DFT results

reaction YCl$_3$(g) + SiH$_4$(g) → Y(SiH$_3$)Cl$_2$(g) + HCl(g) | PBE0-D3(BJ)//ωB97X-D3(BJ) (remark: not checked against measurements; the saddle lies below the separated products) | singlet TS enthalpy relative to isolated reactants (T = 298 K): 141.8 kJ/mol
SiCl$_2$(NH$_3$)(g) dissociating to SiCl$_2$(g) and NH$_3$(g) | PBE0-D3(BJ)//ωB97X-D3(BJ) (remark: not checked against measurements) | BDE at 0 K: 0.94 eV
orthorhombic Hf0.5Zr0.5O2(100) on amorphous SiO2, Zr atom (bonded to 1 H at 1.99 Å and 7 O at 2.07 to 2.44 Å; bonded to the added H; 3.6 Å into the orthorhombic Hf0.5Zr0.5O2 from the interface) at interstitial H (charge -1; 3.4 Å into the orthorhombic Hf0.5Zr0.5O2 from the interface) in a stack | r2SCAN ΔSCF on HSE06 geometries (remark: atoms' shifts narrowly missed their lab check; one small model of the interface; the alloy is an ordered stand-in) | core-level Zr 3d binding-energy shift (relative to the mean line inside the orthorhombic Hf0.5Zr0.5O2 without the defect): -0.69 eV
Si2N2O in Cmc21, P on Si's site next to interstitial H, charge 0, atom: N with 1 P at 1.69 Å and 2 Si at 1.73 to 1.76 Å, 1.7 Å from the defect | r2SCAN ΔSCF (remark: such values missed their lab check) | N 1s BE shift vs. pristine crystal: 0.29 eV | initial-state component of the nitrogen 1s XPS chemical shift, referenced to the defect-free host: 0.43 eV | final-state contribution to the N 1s core-level shift relative to the perfect crystal: -0.14 eV
4H-SiC in P63mc, Pd on Si's site, on the 2b site with 4 C neighbours at a mean 1.89 Å | DD-RSH-CAM | zero-phonon energy for electron capture at a centre of charge 0: 1.74 eV | Franck–Condon relaxation energy on electron trapping by the 0 charge state: 0.29 eV | mean phonon energy ħω for electron capture at q = 0: 84 meV | lower bound on the Huang–Rhys factor S for electron capture in charge state 0: 3.5 | configuration-coordinate crossing-point barrier for electron capture by the 0 charge state: 1.79 eV | emission peak energy for radiative electron capture in charge state 0: 1.45 eV
amorphous TiSi2O6, one H2 molecule, at one cell's bottleneck, in a ring of 2 Ti, 4 Si and 6 O atoms, centred 1.94 Å from the nearest atom of the undisturbed glass, closest contact H to O 2.26 Å | r2SCAN on r2SCAN+rVV10 geometries (remark: not checked against measurements; a learned potential made the glass; counted from a lower form of the glass) | E$_{TS}$ − E$_{min}$ for diffusion (TS: highest point of the easiest path through the glass, min: lowest-energy site): 0.47 eV
the gas-phase dissociation MeOH → CH3 + OH, parent molecule: methanol | r2SCAN-D4//ωB97X-D3(BJ) (remark: not checked against measurements) | BDE at 0 K: 3.61 eV
model SiOCH: methylated a-SiO$_2$, 2.8 Si-CH$_3$ nm⁻², 1.4 OH nm⁻², 1,3-dimethylimidazol-2-ylidene adsorbed, 1.45 nm² cell, gas at 10 Pa | transition-state theory on HSE06-D3(BJ)//r2SCAN+rVV10 (remark: not checked against measurements; one patch of a glass that a learned potential made; the slab may have a lower form) | log₁₀ of the equilibrium fractional surface coverage of the undissociated molecule at 250 °C, reactions excluded: -1.5
hexagonal titanium aluminum carbide (Ti$_2$AlC) in P6$_3$/mmc, #194, diffusion of interstitial cobalt | optB86b-vdW on r2SCAN geometries | local magnetic moment on Co in the most stable configuration: 0.0 μ_B
loss of one O atom from adsorbed CO$_2$ to the surface, forming CO* and O*, on Al-terminated Al$_3$Ta(110) | optB88-vdW//rev-vdW-DF2 (remark: not checked against measurements) | energy change of the surface reaction, each species adsorbed on its own: -0.84 eV
gaseous Ir(iPr-amd)(chd), chd: 1,3-cyclohexadiene, iPr-amd: N,N'-diisopropylacetamidinato | PBE0-D3(BJ) | dipole moment μ: 2.20 D | ε$_{HOMO}$: -5.12 eV | calculated HOMO-LUMO separation: 4.31 eV | zero-point correction: 970.5 kJ/mol | standard molar entropy S°_m(298 K): 602 J/(mol K) | harmonic wavenumber of the most intense infrared absorption: 1554 cm-1
wurtzite GaN with Zn on 8.33% of the cation sites and Ti on 8.33% of the cation sites, (0001) film at 0% biaxial strain, one quasi-random Ga40Zn4Ti4N48 cell, single domain | PBEsol (remark: not checked against measurements) | elastic stiffness constant C$_{11}$: 320 GPa | elastic stiffness constant C$_{12}$: 131 GPa | elastic stiffness constant C$_{13}$: 101 GPa | elastic stiffness constant C$_{33}$: 338 GPa | elastic stiffness constant C$_{44}$: 82 GPa
2H polytype of WSe$_2$ (P63/mmc) with niobium replacing 12.5% of the tungsten (2.0×10²¹ dopant atoms per cm³), bulk layered crystal, periodic array of neutral dopants, at the undoped r2SCAN+rVV10 lattice, no spin-orbit coupling | r2SCAN on r2SCAN+rVV10 geometries (remark: not checked against measurements) | band velocity at the Fermi surface normalized to the undoped band's (corrected for the dopant array's band folding): 0.95 | Bloch character of the unfolded band at the Fermi energy: 90 % | Nb band character at E$_F$: 13 % | band weight on replaced host atom (undoped, at FS): 9.4 %
formation of cyclo[CH(Si)CHCHCHCH]* and H* from cyclo[CH(SiH)CHCHCHCH]* on the CoSi$_2$(110) facet with Co/Si termination | r2SCAN+rVV10//rev-vdW-DF2 (remark: not checked against measurements) | energy change of the surface reaction, each species adsorbed on its own: -0.02 eV
BPSG with an atomic ratio B:P:Si = 3:2:14 (modeled as Si$_{28}$B$_6$P$_4$O$_{75}$), one CH4 molecule, at one cell's lowest site, centred 2.93 Å from the nearest atom of the undisturbed glass, closest contact H to O 2.55 Å | PBE0-D3(BJ) on r2SCAN+rVV10 geometries (remark: not checked against measurements; the glass is a bond-switching model) | solution energy (relative to the free gas, negative if bound): -0.27 eV
single Mo adatom on the Ta(110) surface alloy with 25 at.% In in the outermost layer | PBEsol (remark: the same calculation in r2SCAN+rVV10 missed its lab check on metal adatoms; the added element's arrangement is assumed) | energy change on adsorbing an isolated atom on the surface (negative if bound): -5.329 eV
cyclo[CCCHCHCHCH] adsorbed on Si-terminated TiSi(210) (axes b < c < a) | RPBE//rev-vdW-DF2 (remark: the same calculation in rev-vdW-DF2 missed its lab check) | E$_{form}$ using CH$_4$ gas and H$_2$ gas as references: 8.41 eV
bare Ir(111), C atom (bonded to 3 F, and to Ir of the surface) of intact adsorbed CF3, coverage 0.98 per nm² | RPBE ΔSCF on r2SCAN+rVV10 geometries (remark: not checked against measurements) | ΔBE(C 1s) vs. C bonded to 4 H in gas-phase CH$_4$, after adding the work function Φ of the adsorbate-free surface: 3.66 eV
TiO$_2$ (anatase, 8 f.u.) with Ti partially replaced by 1 Ga and 1 V, lowest arrangement found, stress-free, space group P-42m | PBEsol (remark: not checked against measurements) | frequency of the lowest optical mode at Γ in the 24-atom cell without LO-TO splitting: 60 cm-1 | highest optical phonon frequency at q = 0 (24-atom cell, no non-analytical correction): 819 cm-1
a-InGaZnO$_4$ model prepared by cooling at 270 K/ps, O atom (bonded to 2 In, 1 Ga and 1 Zn; to 1 In and 3 Zn without the defect; 2.76 Å from the defect) at an O vacancy holding one H (charge -1; as H on metal; the missing O was bonded to 1 In and 3 Zn; nearest metals In at 1.6 Å, In at 1.8 Å, Zn at 2.0 Å, Zn at 3.6 Å and In at 3.9 Å) | r²SCAN (remark: such values missed their lab check; a learned potential made the glass; metals trap two of the electrons, and in HSE06 such forms are almost never as stable as charge +1; includes a lasting rearrangement of the glass) | ¹⁷O quadrupolar coupling constant C_Q: 3.11 MHz | EFG asymmetry parameter η: 0.29
hydrogen-passivated Si(100)-2×1 surface with one H bonded to each dimer Si atom, reaction Si-H* + AlMe2Cl → Si-AlMeCl* + CH4 (ligand exchange on a hydrogen-ended surface), 1.18 nm² cell | rev-vdW-DF2//r2SCAN+rVV10 (remark: not checked against measurements) | activation energy from the adsorbed state: 1.08 eV | TS energy relative to isolated reactants: 0.49 eV | reverse barrier from the adsorbed products: 1.34 eV | overall ΔE‡ including the desorption step (greatest rise from any state to any that follows it): 1.08 eV
atomic B on the Si-terminated tetragonal MoSi2(112) surface, 1.2 B atoms/nm², most stable site | r2SCAN+rVV10 on rescaled rev-vdW-DF2 geometries (remark: the same calculation in rev-vdW-DF2 missed its lab check on pure metals) | adsorption energy for BH$_3$(g) + * → B* + 3/2 H$_2$(g) (negative if exothermic): 0.17 eV
gas-phase dissociation (CF3)2C=CH2⁺ → (CF3)2CCH⁺ + H, parent molecule: hexafluoroisobutene | ωB97M-V//ωB97X-D3(BJ) (remark: not checked against measurements) | fragmentation energy at 0 K: 3.14 eV
gas-phase reaction BMe2 → BMe + Me | a collision-limit estimate on PBE0-D3(BJ) (remark: not checked against measurements) | log₁₀ of the upper-bound high-pressure-limit rate coefficient in s⁻¹ at 200 °C: -20.7 | log₁₀ of the upper-bound high-pressure-limit rate coefficient in s⁻¹ at 300 °C: -14.1 | log₁₀ of the upper-bound high-pressure-limit rate coefficient in s⁻¹ at 400 °C: -9.5
Pd in bcc Mo at the Σ = 3 symmetric tilt boundary, GB plane (111), rotation axis [1-10], one solute atom per 0.69 nm² | PBEsol (remark: only its sign in r2SCAN was checked against measurements) | free-surface minus interface segregation energy per solute atom (Rice-Wang, negative = embrittling), with the solute at its as-cleaved surface site: -0.30 eV
gas-phase reaction [Ag(OMe)]2 → 2 Ag(OMe) | a collision-limit estimate on r2SCAN-D4//PBE0-D3(BJ) (remark: not checked against measurements) | log₁₀ of the upper-bound high-pressure-limit rate coefficient in s⁻¹ at 200 °C: -0.1 | log₁₀ of the upper-bound high-pressure-limit rate coefficient in s⁻¹ at 300 °C: 3.1 | log₁₀ of the upper-bound high-pressure-limit rate coefficient in s⁻¹ at 400 °C: 5.3
Si(OH)F$_2$-OSiH$_3$ cluster model of SiO$_2$ at the third transition state of silicon–oxygen bond scission by H$_2$F$_3$⁻ in water, 3 further explicit waters, etchant at 1 mol/L, associative path; at this point: Si-F forms and H transfer | ωB97M-V/SMD//B3LYP-D4 | Wiberg bond order (WBO) of the silicon–oxygen bond to the leaving group: 0.67 | IAO atomic charge at the Si centre: 2.01 e | IAO partial charge of the leaving oxygen atom: -1.03 e | Wiberg bond order (WBO) of the forming silicon–fluorine bond: 0.06
the gas-phase dissociative ionization e⁻ + MoCl2(CO) → MoCl2 + CO⁺ + 2 e⁻ | ωB97M-V//ωB97X-D3(BJ) (remark: not checked against measurements; a ground state's spin is unsure) | thermodynamic threshold energy at 0 K: 15.19 eV
GaN (wurtzite), B content 4.17% of cation sites, stress-free, one quasi-random Ga46B2N48 cell | HSE06 (remark: not checked against measurements) | k_t²: 1.4 %
Sr_Hf + V_O complex at the (010)-plane 180° domain wall in Pca2₁ orthorhombic HfO$_2$, with the tetragonal pattern kept and the polar layers in register, charge 0, defect at (0, 0, 0) and (0.25, -0.25, 0.25) of the non-polar parent's cell, 3-fold O site, one defect per 53 Å² of wall | r2SCAN on r2SCAN+rVV10 geometries (remark: not checked against measurements; the defect partly reverses its neighbours; the defect changes its form as the wall passes) | abs(ΔE) between the two domains: 0.929 eV
reaction Ru(acac)2(CO)2* → Ru(CH3C(O)CC(CH3)O)(acac)(CO)2* + H* on Al-terminated RuAl(100), acac: acetylacetonate | optB88-vdW//rev-vdW-DF2 (remark: the same calculation in rev-vdW-DF2 missed its lab check) | E$_a$ from the adsorbed reactant: 0.91 eV | E$_{TS}$ relative to the gas-phase reactant: -3.36 eV
gas-phase dissociative ionization e⁻ + Rh(C5Me5)(C2H4) → Rh(C5Me5)⁺ + C2H4 + 2 e⁻ | r2SCAN-D4//ωB97X-D3(BJ) (remark: not checked against measurements) | thermodynamic threshold energy at 0 K: 7.71 eV